First-principles data

At the MVS level, the (110) surface of CaLaInGa in F-43m (8.0 Å film) (remark: doubtful: the cell's symmetry or starting geometry may have kept it from a lower structure) shows a work function Φ of 3.5 eV.
According to DFT-LDA, a (100)-oriented surface of MgY4Te5 in I4/m, tetragonal (9.6 Å film) has a work function Φ of 3.2 eV.
According to HSE, a (110)-oriented surface of MgNbPt2 in P4/mmm, tetragonal (8.1 Å film) has a work function Φ of 4.5 eV.
At the HSE level, a (11-20)-oriented surface of PdCuSn2 in P-3m1, trigonal (6.1 Å film) (remark: doubtful) shows a work function Φ of 4.2 eV.
According to r2SCAN+D3(BJ), an isolated sheet of ZrNbTe4 in C2/m, monoclinic (2 layers) has a work function Φ of 4.8 eV.
At the r²SCAN level, a (001)-oriented surface of V4AgS8 in I-4m2, tetragonal (9.6 Å film) shows a work function Φ of 5.9 eV.
According to GGA-PBEsol, a (110)-oriented surface of Ni5Cu in P4/mmm, tetragonal (5.2 Å film) has a work function Φ of 5.0 eV.
According to r2SCAN+D3(BJ), a sheet of WMo2SnS8 in Pm (1 layer) (remark: doubtful) has a work function Φ of 5.8 eV.
According to HSE, a (001)-oriented surface of NiCu2Sn4 in C2/m, monoclinic (5.1 Å film) (remark: doubtful) has a work function Φ of 4.4 eV.
According to r²SCAN, a (001)-oriented surface of Ti2ZnO in Cmcm, orthorhombic (10.3 Å film) has a work function Φ of 3.6 eV.
At the r²SCAN level, a (10-10)-oriented surface of MgGdAg in P-62m, hexagonal (6.6 Å film) (remark: not the ground state; doubtful: the cell's symmetry or starting geometry may have kept it from a lower structure) shows a work function Φ of 3.2 eV.
According to GGA-PBEsol, the (100) surface of NiBi4 in P4/nbm (9.7 Å film) has a work function Φ of 3.7 eV.
According to HISS, a (100)-oriented surface of FePt3Ga in C2/c, monoclinic (4.4 Å film) has a work function Φ of 5.1 eV.
At the r2SCAN+D3(BJ) level, an antimony-on-tellurium substitution (site 2 of 3) in a sheet of Hf2TaS3Te3 (1 in 9) shows a work function Φ of 4.7 eV.
According to TM, a (101) thin film of Hf5AlPb2 (about 7 Å thick) has a work function Φ of 3.7 eV.
At the GGA-PBEsol level, a (100)-oriented surface of Sc4SiPS2 in I-4m2, tetragonal (7.9 Å film) shows a work function Φ of 3.7 eV.
According to optB86b-vdW, a (100)-oriented surface of Sn3TeSe3 in P2_1/m, monoclinic (8.8 Å film) has a work function Φ of 5.1 eV.
At the r²SCAN level, a (010)-oriented surface of La2Ni2Ga in C2/c, monoclinic (11.0 Å film) shows a work function Φ of 3.0 eV.
At the r²SCAN level, a (110)-oriented surface of MgAuAg3 in Cmcm, orthorhombic (7.9 Å film) (remark: doubtful: the k-mesh, or the interpolation on it, may be too coarse) shows a work function Φ of 4.0 eV.
At the HSE level, a (110)-oriented surface of Mg3Sc4Hf in P4/mmm, tetragonal (9.1 Å film) shows a work function Φ of 3.3 eV.
At the TM level, the (100) surface of BaAg2Zn2 in I4/mmm (7.1 Å film) shows a work function Φ of 3.2 eV.
According to GGA-PBEsol, a (110)-oriented surface of LiScPdSn in F-43m, cubic (11.4 Å film) has a work function Φ of 3.0 eV.
According to DFT-LDA, a (11-20)-oriented surface of TaGe2 in P6_222, hexagonal (6.6 Å film) has a work function Φ of 4.5 eV.
According to GGA-PBEsol, the (100) surface of Fe2Co3Ni4 in C2/m (10.0 Å film) has a work function Φ of 4.6 eV.